Calculated properties

At the HSE06 level, CsMn4AsS3 (P42/m) shows a computed band gap of 2.34 eV.